First-principles data

compound & system & method & result \\
\hline
gas-phase oxidative addition IrCp(CO) + NH3 → IrH(NH2)Cp(CO) & - & ωB97X-D3(BJ) & Hirshfeld charge on the Ir in the first reactant 0.03 e; N-H distance (reacting bond in the second reactant) 1.01 Å; N-H Mayer bond order (reacting bond in the second reactant) 1.00; Hirshfeld charge on the N in the second reactant -0.33 e \\
gas-phase oxidative addition Ir(hfac)(CO) + SiH4 → IrH(SiH3)(hfac)(CO) & hfac: hexafluoroacetylacetonate & ωB97X-D3(BJ) & Hirshfeld charge on the Ir in the first reactant 0.16 e; Si-H distance (reacting bond in the second reactant) 1.48 Å; Si-H Mayer bond order (reacting bond in the second reactant) 0.96; Hirshfeld charge on the Si in the second reactant 0.29 e \\
gas-phase oxidative addition Ir(C2H4)Cp + H2O → IrH(C2H4)Cp(OH) & - & ωB97X-D3(BJ) & Hirshfeld charge on the Ir in the first reactant 0.16 e; O-H distance (reacting bond in the second reactant) 0.96 Å; O-H Mayer bond order (reacting bond in the second reactant) 1.00; Hirshfeld charge on the O in the second reactant -0.33 e \\
vapor-phase conversion of IrCl(CO)$_2$ into Ir(SiH$_2$Cl)Cl$_2$(CO)$_2$ via SiH$_2$Cl$_2$ oxidative addition & - & ωB97X-D3(BJ) & Hirshfeld charge on the Ir in the first reactant 0.11 e; Si-Cl distance (reacting bond in the second reactant) 2.04 Å; Si-Cl Mayer bond order (reacting bond in the second reactant) 1.18; Hirshfeld charge on the Si in the second reactant 0.35 e \\